First-principles data

According to DFT (PBEsol), Se incorporated on the Ge sublattice (Se(Ge)) in zinc-blende Ge0.5Si0.5 (modeled as ordered, charge state q = +2) (remark: from a small supercell, whose images affect the defect strongly) has a distance from Se to Si (the 4 nearest Si) of 2.52 Å and a stretching force constant between Se and Si (the 4 nearest Si) of 2.5 eV/Å².
According to HSE06 hybrid DFT, Se on Si's site in diamond cubic Si (Fd-3m) (charge +1, 1 unpaired electron) (remark: from a small supercell, whose images affect the defect strongly) has a distance from Se to Si (the 3 nearest Si) of 2.52 Å, a stretching force constant between Se and Si (the 3 nearest Si) of 2.0 eV/Å², a distance from Se to Si (the 4th nearest Si) of 2.52 Å and a stretching force constant between Se and Si (the 4th nearest Si) of 3.1 eV/Å².